{"compound": "LaTh2As3", "space_group": "C2/m", "method": "r2SCAN+rVV10", "net magnetic moment μ [μB per atom]": 0.00}
{"compound": "SrCa3O4", "space_group": "R-3m", "method": "r²SCAN", "B_0 [GPa]": 110}
{"compound": "Cd2TeCl3", "space_group": "P21/c, no. 14", "method": "r2SCAN+D4", "crystal density [g/cc]": 4.46, "energy relative to the most stable decomposition products [meV per atom]": 62}
{"compound": "AlGa2InO6", "space_group": "C2/c, no. 15", "method": "HSE06", "calculated E_g (direct) [eV]": 3.88}